C12H17NO4 (P-1) / r²SCAN+rVV10 shifted to the HSE06 gap / refractive index at 589 nm for light polarized at 52° to a: 1.55 / refractive index n at 36° from [010] (λ = 589 nm): 1.82 / refractive index n for 589 nm light polarised at 40° to the c axis: 2.13
copper iron chloride CuFe2Cl8 (C2/m) / r²SCAN+U+rVV10 / atomic volume: 25 Å³/atom
lanthanum manganese carbide LaMn2C2 (Fddd) / r²SCAN / elastic shear modulus: 44.0 GPa / elastic modulus (E): 117 GPa / Poisson's ratio ν: 0.33 / crystallographic density D_x: 6.94 g/cm3 / bulk modulus B: 116 GPa / universal anisotropy index (5G_V/G_R + K_V/K_R − 6): 3.9
C19H12ClF3O3 (P-1) / r²SCAN+rVV10 / V_zz(Cl): 35.2 ×10²¹ V/m² / electric field gradient asymmetry η at the chlorine nucleus: 0.07 / absolute value of eQV_zz/h at the chlorine nucleus: 69.6 MHz / highest zero-field quadrupole resonance frequency of the Cl nuclei: 34.8 MHz